{"formula": "IGZO (InGaZnO4)", "sg": "P2/m", "case": "H(i)-Vac(Ga) complex, Ga and Zn ordered in rows, charge -2, atom: O with 1 H at 0.99 Å, 2 Zn at 2.01 Å and 1 Ga at 2.14 Å, 1.0 Å from the defect", "xc": "r2SCAN ΔSCF", "remark": "such values missed their lab check", "core-level O 1s binding-energy shift (relative to the same site in the perfect crystal) [eV]": 0.67, "core-level O 1s binding-energy shift (relative to the mean over O's sites in the perfect crystal) [eV]": 0.75, "initial-state part of the O 1s shift (relative to the same site in the perfect crystal) [eV]": 0.06, "final-state (screening) part of the O 1s shift (relative to the same site in the perfect crystal) [eV]": 0.61}